Simulation summary

r2SCAN+rVV10 gives C2H4 adsorbate on a bare m-HfO2(001) slab (molecular adsorption, coverage 0.95 nm⁻²) (remark: the surface is metastable, as it has a lower form; a bond of the surface opens) a shortest C-Hf bond length between adsorbate and surface of 2.28 Å, a shortest C-O bond length between adsorbate and surface of 1.46 Å, a largest Δd(C-C) on adsorption of 0.197 Å and a largest C-H bond length change upon adsorption of 0.021 Å.